{"compound": "α-cristobalite SiO₂(101) surface with 4.9 single silanols/nm²", "system": "etch step (*O)3Sn(OH) + HF(g) → (*O)3SnF + H2O(g) (HF replacing OH; Sn in place of the reacting Si atom), 1.63 nm² surface cell", "method": "r2SCAN+rVV10", "remark": "the saddle covers only a later part of the step; so low a frequency is only rough", "ν_imag(TS) (lower bound) [1/cm]": 92}